Calculated properties

At the DFT-r2SCAN level, an O atom (bonded to 2 In and 2 Zn; 3.09 Å from the defect) at an O vacancy holding one H (charge -1; as H on metal; the missing O was bonded to 2 In and 1 Ga; nearest metals Ga at 1.5 Å, In at 1.8 Å, In at 2.3 Å, Zn at 3.1 Å and Zn at 3.2 Å) in amorphous InGaZnO4 (cooled at 3 K/ps) (remark: such values missed their lab check; a learned potential made the glass; it may ionize in a larger cell; metals trap two of the electrons, and in HSE06 such forms are almost never as stable as charge +1) shows a C_Q(¹⁷O) of 2.44 MHz and a quadrupolar asymmetry of 0.21.